## vacuum-separated ZrO2 (100) slab containing 6 cation planes and constructed from the non-centrosymmetric orthorhombic structure (space group Pca2_1), P ∥ c, bare 1×2 surface cell (51 Å²), 1 Sn_Zr in the middle of the film
PBEsol on r2SCAN+rVV10 geometries results
remark: not checked against measurements; the doped film is only metastable
solution energy (taking up rutile SnO2 and giving off monoclinic ZrO2): 0.251 eV per Sn
doping-induced change in vacuum-level offset (absolute value): 0.19 eV